Formula & Case & Method & Remark & log10(A / s⁻¹) for the reaction from the adsorbed state at 250 °C & log10 of the rate constant from the adsorbed state in s⁻¹ at 250 °C \\
\hline
amorphous SiO2 with 4.1 OH/nm² & reaction Mo(CO)6 → Mo(CO)5* + CO at a full inhibitor layer of trimethoxy(phenyl)silane (bound by SiPh(OMe)3 + H* → SiC8H11O2* + CH4O; 2.1 per nm²), 1.45 nm² surface unit cell, gas-phase pressure of 10 Pa & transition-state theory on r²SCAN+rVV10 & not checked against measurements; from a constrained structure, not a true saddle; one patch of a glass that a learned potential made; the slab has a lower form; with estimated vibrations & 12.1 & -4.9 \\